We ran r²SCAN on In₁₃Sr₁₉ (space group P4/m) and found that its bulk modulus is 23 GPa.
We ran r²SCAN on Sc3Hf2B4C2H2 (space group R-3m) and found that its density is 6.77 g/cm³, its energy above competing phases is 38 meV/atom, its cohesive energy is 6.23 eV/atom and its states at Fermi level is 0.17 per eV per atom.
When B₇AsP₆ (space group P3m1) is calculated with HSE, the calculated band gap is 1.4 eV.
We ran DD-r²SCANH with spin-orbit coupling on GaKTe₂ (space group I4/mcm) and found that its excess of the least direct gap over the band gap by DD-r2SCANH is 0.44 eV.
We ran r²SCAN on ZrBe₄N₄ (space group P2/c) and found that its shear modulus is 127 GPa and its Young's modulus is 318 GPa.
When KCa2Ni2Ru4Si2P4 (space group I4/mmm) is calculated with r²SCAN, the mean surface energy of the equilibrium shape is 0.82 J/m², the share of the equilibrium shape on its main form of face is 62 %, the flatness of the equilibrium shape is 3.67, the elongation of the equilibrium shape is 1, the sphericity of the equilibrium shape is 0.71 and the formation energy of a 5 nm particle is -0.681 eV per atom.
When Ni₃CsGe₃ (space group P-3m1) is calculated with r²SCAN+rVV10, the exfoliation energy is 10.8 meV/Å².
We ran r²SCAN on the Ta₂TlKTe₂O₁₂(001) surface (space group Imm2) (remark: may be polar) and found that its surface energy is 1.1 J/m2.
When nitrous oxide (space group Pnma) is calculated with optB86b-vdW, the formation energy is 0.0 eV/atom.
We ran r²SCAN on BePb₂Si₂O₇ (space group C2/c) and found that its electronic permittivity is 3.85, its lowest optical vibration at Γ is 51 cm⁻¹ and its highest vibration at Γ, with the longitudinal shift is 1042 cm⁻¹.
When AgCsI₂ (space group Cmcm) is calculated with r²SCAN+rVV10, the shear modulus is 7 GPa and the Young's modulus is 18 GPa.
We ran r²SCAN on CuAl2-type iron digermanide and found that its formation energy is 0.1 eV/atom.
We ran r²SCAN on ScMg₃N₃ (space group P6₃/mmc) and found that its magnetic moment is 0.0 μB/atom.
When the AlBeNd₃Se₃S₄(10-10) surface (space group P6₃mc) is calculated with r²SCAN (remark: 4f levels left out), the ionization potential is 6.1 eV.
We ran HSE on Eu₆ClF₁₃ (space group P2₁/m) and found that its calculated least direct gap is 0.12 eV.
We ran HSE06, as a correction to r²SCAN+rVV10 on the calcium thioaluminate(0001) surface (space group P-3m1) and found that its ionisation energy by HSE06 is 6.00 eV and its electron affinity by HSE06 is 3.27 eV.
We ran G0W0 from r²SCAN on LiAlC₂O₆ (space group R-3) and found that its calculated band gap by G0W0 is 8.70 eV.
We ran RPA, on RPBE's structures on the Pd₇MgSi₂(001) surface (space group I4/mmm) and found that its adsorption energy of H in the RPA is -0.33 eV, its adsorption energy of CO in the RPA is -1.10 eV and its adsorption energy of H less that of CO in the RPA is 0.77 eV.
When MgGeP2 (space group I-42d) is calculated with r²SCAN+rVV10, the volume is 22 Å³/atom.
When WV (space group Pm-3m) is calculated with derived from r²SCAN, and from the RPA on the lowest face (on RPBE's orbitals, with r²SCAN's relaxation), the ratio of shear modulus times atomic spacing to surface energy by the RPA is 4.5.
We ran r²SCANh on Sn₆TiGa₁₆NiO₄₀ (space group P1) and found that its formation energy is -1.9 eV/atom.
We ran r²SCAN+U+rVV10 on the (110) surface of NiNb2O6 (space group P42/mnm) (remark: about 0.8 eV less on a face of like energy; the crystal distorts in a learned potential) and found that its semilocal electron affinity is 5.06 eV and its semilocal ionisation energy is 7.72 eV.
We ran r²SCAN on macedonite (lead titanate) and found that its magnetic moment is 0.0 μB/atom.
When the cesium nitrate(111) surface (space group Pnma) is calculated with r²SCAN+rVV10 (remark: perhaps lowered by a distortion), the surface energy is 0.3 J/m2.